Calculations on the Caᵢ⁰ defect in Mg₄Ca₃ [P6₃/m] (Mg-rich environment, 28 atoms per supercell) with r2SCAN+D3(BJ)-ATM yield a formation energy E_f of 1.17 eV. With MACE-MPA-0+D3(BJ) (machine-learned potential), we obtain for the In(Al)⁰ defect (site 1 of 4) in ordered In₀.₂₅Al₀.₇₅P [P-4m2] (32-atom supercell, elemental reference states) a formation energy E_f of 0.90 eV. With r²SCAN, we obtain for the V(In)⁰ defect (4-fold site) in In₂ScS₄ [Imma] (28-atom supercell, elemental reference states) a formation energy E_f of -0.73 eV. Calculations on a neutral Nb vacancy in Nb2F5 [Im-3m] (42-atom cell, Nb-rich) with r²SCAN yield a formation energy E_f of 4.43 eV. With GGA-PBEsol, we obtain for the Vac(V)⁰ defect in NbTa₄VC₆ [P-3m1] (48-atom supercell, elemental reference states) (remark: doubtful) a formation energy E_f of 4.78 eV. Calculations on the V(Zn)⁰ defect in ordered Mg₀.₅Zn₀.₅O [P6₃mc] (32-atom supercell, elemental reference states) with GGA-PBEsol yield a formation energy E_f of 5.88 eV. Calculations on the V(La)⁰ defect (next to 2 Al, 6 Ga and 4 La) in AlGa₃La₃ [P-1] (28-atom supercell, elemental reference states) with SG4 (remark: doubtful: it includes the strain energy of another functional's geometry) yield a formation energy E_f of 2.94 eV. With r²SCAN, we obtain for the Hᵢ⁰ defect in Sc₃Y₃MgSe₈ [R-3m] (30-atom supercell, elemental reference states) a formation energy E_f of 0.28 eV. With optB88-vdW, we obtain for a neutral Ni vacancy in Ni4AuIn [F-43m] (24-atom cell, from the pure elements) (remark: doubtful: it includes the strain energy of another functional's geometry) a formation energy E_f of 0.56 eV. Calculations on the Ti(Nb)⁰ defect in Nb₂Ti₂C₃ [P-1] (28-atom supercell, elemental reference states) with r²SCAN yield a formation energy E_f of -0.43 eV. Calculations on the V(Se)⁰ defect in NbZrSe₂Te₂ [P2/m] (24-atom supercell, elemental reference states) with r2SCAN+D3(BJ) yield a formation energy E_f of 2.31 eV. With HSE, we obtain for the Snᵢ⁰ defect in ordered Sn₀.₁₈₇₅Ge₀.₁₈₇₅Si₀.₆₂₅ [Cm] (32-atom supercell, elemental reference states) (remark: doubtful: it includes the strain energy of another functional's geometry) a formation energy E_f of 3.46 eV. Calculations on the Zr(Ti)⁰ defect (site 2 of 2) in TiZrHfN₃ [P2/m] (24-atom supercell, elemental reference states) with LDA (remark: doubtful: it includes the strain energy of another functional's geometry) yield a formation energy E_f of -0.30 eV. With vdW-DF2, we obtain for the V(Se)⁰ defect (site 1 of 3) in ZnSc₆Se₅ [C2/m] (36-atom supercell, elemental reference states) (remark: doubtful: it includes the strain energy of another functional's geometry) a formation energy E_f of 3.74 eV. With GGA-PBEsol, we obtain for the V(Zr)⁰ defect (site 1 of 2) in Zr₂O [P312] (Zr-rich environment, 36 atoms per supercell) a formation energy E_f of 2.55 eV. Calculations on the Oᵢ⁰ defect in ordered SnS₀.₂Te₀.₈ [C2/m] (30-atom supercell, elemental reference states) with GGA-PBEsol yield a formation energy E_f of -0.89 eV. With MACE-MPA-0 (machine-learned potential), we obtain for the V(Ag)⁰ defect in AgNiS₄ [P2/c] (24-atom supercell, elemental reference states) a formation energy E_f of 0.47 eV. With SCAN, we obtain for a neutral Ag vacancy (site 2 of 2) in Ag3CuI4 [I-42m] (32-atom cell, from the pure elements) (remark: doubtful: it includes the strain energy of another functional's geometry) a formation energy E_f of 0.27 eV. Calculations on the V(Hg)⁰ defect (site 1 of 2) in Zn₄Hg₃S₇ [I-4m2] (28-atom supercell, elemental reference states) with PET-OMat-S (machine-learned potential) yield a formation energy E_f of 2.39 eV. With GGA-PBEsol, we obtain for the V(Mo)⁰ defect (site 3 of 3) in Al₄Mo₁₁Nb [I-42m] (32-atom supercell, elemental reference states) a formation energy E_f of 3.78 eV. Calculations on the Cᵢ⁰ defect in GaIr₇ [Fm-3m] (Ga-rich environment, 32 atoms per supercell) with GGA-PBEsol (remark: doubtful) yield a formation energy E_f of 2.46 eV. Calculations on the V(Ca)⁰ defect (4-fold site) in TaCa₃N₃ [Cmcm] (28-atom supercell, elemental reference states) with vdW-DF3-opt1 (remark: doubtful: it includes the strain energy of another functional's geometry) yield a formation energy E_f of 4.51 eV. Calculations on a neutral Ti vacancy (13-fold site) in Ti5Mo [P-1] (36-atom cell, Mo-rich) with r²SCAN yield a formation energy E_f of 2.62 eV. Calculations on the Baᵢ⁰ defect in CrBaP₂O₇ [P-1] (44-atom supercell, elemental reference states) with HSE yield a formation energy E_f of 3.24 eV.